Calculated properties

Ti₅NbNi₆Ag₃ in Cm, monoclinic, close pair
functional: DFT-PBEsol
minimum Nb–Nb separation: 3.000 Å